With PBE0, we obtain for CdZnSi2As4 (space group I-4) (+2% biaxial strain in the (100) plane) a calculated energy band gap of 2.11 eV.